DFT results

Mn1 O1 Te1 Zn1 (space group P3m1, trigonal), (112̄0)-oriented surface, film thickness 3.9 Å by LDA+U -> E_vac − E_VBM 5.18 eV